Simulation summary

Formula; Symmetry; Theory; Result
intermetallic YHf2Rh2; #139; DFT (r2SCAN); "interband ε_2 at 0.5 eV 58; interband ε_2 at 0.75 eV 33; interband ε_2 at 1 eV 22; interband ε_2 at 1.25 eV 23; interband ε_2 at 1.5 eV 23; interband ε_2 at 2 eV 19"
InNbSeS; #156; DFT (r2SCAN); "interband ε_2 at 3 eV 11; interband ε_2 at 5 eV 7.8"